| crystal | system | method | remark | result |
|---|---|---|---|---|
| a-InGaZnO₄ (cooling rate 270 K/ps) | 24 Zn atoms, pristine structure from quench run 5 | DFT (r2SCAN) | not checked against measurements; a learned potential made the glass | initial-state Zn 1s XPS shift (std. dev. over atoms) 0.32 eV; lowest Zn 1s binding energy relative to the mean over Zn atoms (initial state) -0.79 eV; maximum initial-state Zn 1s binding-energy shift relative to the mean over these atoms 0.64 eV |
| Ga-Zn-O in the amorphous phase (Ga:Zn at. ratio 1:5) | Zn atom (bonded to 4 O; 4.00 Å from the defect) at interstitial H (charge -1; as H on metal; nearest metals Zn at 1.7 Å, Zn at 2.0 Å, Zn at 2.2 Å, Zn at 3.0 Å and Ga at 3.2 Å) | HSE06 on r2SCAN geometries | such values missed their lab check; a learned potential made the glass; usually not the lowest form at this charge | QCC C_Q for Zn-67 -18.5 MHz |
| Si(001)-(2×1):H surface, apart from the reacting sites | reaction C2H5* → H* + C2H4(g) (β-hydride elimination; the group's β H atom goes to the Si atom that bore the alkyl) at the two atoms of one dimer (Si-C2H5 and Si-H), lateral cell area of 2.36 nm² | r2SCAN+rVV10 | - | zero-point energy correction to the activation energy -0.16 eV; change in the reaction energy on including ZPE, with the products fully separated -0.18 eV |
| gas-phase ion-pair formation e⁻ + Ru(OMe) → Ru⁺ + OCH3⁻ + e⁻ | - | ωB97M-V//ωB97X-D3(BJ) | not checked against measurements; an atom's spin-orbit lowering may be too small | 0 K thermochemical limit for the reaction 8.30 eV |
| hydroxylated (1̄11) surface of monoclinic HfO₂ with 2.3 terminal and 2.3 bridging OH groups per nm² | surface O atom (bonded to 2 Hf, and to Hf of the adsorbate; 0.6 Å below the adsorbate-free surface's top heavy atom) beside the adsorbed product of the step O-H* + O-Hf(OH)3* → (O)2Hf(OH)2* + H2O (earlier: HfCl4 binds at O-H and loses Cl as HCl, then H2O replaces the grafted group's Cl with OH, releasing HCl (three times)), θ = 0.76 nm⁻² | PBEsol ΔSCF on r2SCAN+rVV10 geometries | its lab check passed, but had no case like this; the product may have lower forms | O 1s XPS peak position on a binding-energy scale zeroed at the adsorbate-free surface's vacuum level and calibrated with one measured line 535.70 eV; O 1s CLS relative to the substrate component 0.35 eV |
| amorphous indium gallium zinc oxide with an atomic ratio of In:Ga:Zn = 1:3:6 | Ga atom (bonded to 4 O; 2.62 Å from the defect) at interstitial H (charge +1; as a hydroxyl; nearest metals Ga at 2.4 Å, Zn at 2.4 Å, Ga at 2.6 Å, In at 2.9 Å and Ga at 3.1 Å) | HSE06 on r2SCAN geometries | such values missed their lab check; a learned potential made the glass | C_Q(⁷¹Ga) -17.0 MHz |
| gas-phase reaction ZnH2 → Zn + H2 | - | PBE0-D3(BJ) | not checked against measurements | Δ‡H at 298 K (one step) 312.2 kJ mol⁻¹; ΔS^‡ for one step at 298 K, 1 bar 21 J/(mol K) |
| Ni–CH₂CHCH₂ bond cleavage in adsorbed Ni(CH₂CHCH₂), giving Ni* + CH₂CHCH₂*, on Ni/Si-terminated NiSi(111) | - | RPBE//rev-vdW-DF2 | this method puts whole depositions too far uphill | reaction energy with each species adsorbed separately -0.50 eV |
| fcc Ir(111) surface with one Ti adatom per surface cell | cell cross-section parallel to the surface: 102 Å² | LAK + Boltzmann transport | the same calculation in r2SCAN missed its lab check | non-specularity 1 − p of electron scattering (0 if specular) 0.699; resistivity size-effect coefficient per surface, Δρ × t, thick-film limit 4.14 μΩ cm nm; diffuse scattering cross-section per defect, σ_diff 22.6 Å²; excess ρ·t over the clean surface for a normalized defect density of 1 nm⁻² 1.34 μΩ cm nm |
| gas-phase reaction CF2CCHCCF → CFCCHCCF + F | - | a collision-limit estimate on ωB97M(2)//PBE0-D3(BJ) with Lindemann falloff | not checked against measurements | decadic logarithm of the maximum rate coefficient in s⁻¹ at 300 °C in 100 Pa of N₂ -23.7 |
| interstitial O₂ in a-Ga₂O₃ | next to a void, where at charge 0 it settles as molecular O₂ in the triplet state, both O atoms lacking bonds to metal cations | HISS | a learned potential made the glass; not checked against measurements, and a related check on crystals missed; one site in one model | transition level (0/-2) below Ec 1.49 eV; acceptor level (0/-1) below Ec 0.77 eV; double acceptor level (-1/-2) below Ec 2.21 eV |
| one O adatom on unsupported puckered single-layer SnS | - | rev-vdW-DF2 | - | thermodynamically stable charge state with the Fermi level at mid-gap 0.00 e |